vitreous Ta2O5, reaction Ta-O + H2S → Ta-SH + H-O of one molecule with one Ta-O bond, product state for one 1.84 Å Ta–O bond chosen for a low-energy transition state, attacked Ta bonded to 6 O, leaving O bonded to 2 Ta with a bond angle of 141° by r2SCAN+rVV10 (remark: a learned potential made the glass; other bonds change too; the attacked bond doesn't fully break) -> Ta(attacked)–O(leaving) distance 2.04 angstrom, separation between the Ta under attack and the incoming molecule's S 2.70 angstrom, r(S_mol···H_transferred) 3.11 angstrom, d(O_leaving–H_transferred) 0.98 angstrom